Computed values

We ran PET-OMAD-S (machine-learned potential) on InZr<sub>3</sub> [No. 223] and found that its longitudinal wave velocity of the polycrystalline aggregate is 4.276 km s⁻¹, its polycrystalline transverse sound velocity is 2.054 km s⁻¹ and its elastic Debye temperature θ<sub>D</sub> is 246.7 K.

When Al<sub>4</sub>NiPt<sub>2</sub>Co [No. 47] is calculated with GGA-PBEsol, the longitudinal wave velocity of the polycrystalline aggregate is 5.050 km s⁻¹, the polycrystalline transverse sound velocity is 2.199 km s⁻¹ and the elastic Debye temperature θ<sub>D</sub> is 315.0 K.